Computed values

1. aqueous-phase oxidation of the Ge-H bond in the Ge(GeH₃)₂(OH)-H cluster model of Ge by the HO₂⁻ anion, 3 additional explicit water molecules, 1 M etchant, single-step oxidation: ωB97M-V/SMD//B3LYP-D4 (remark: this method missed its lab check; probably too high, as this functional overestimates saddles with a long O-O bond) Gibbs energy of the transition state relative to the separated reactants (Ge-O forms, H-O forms, Ge-H breaks, O-O breaks and H transfer, 25 °C) 116.3 kJ/mol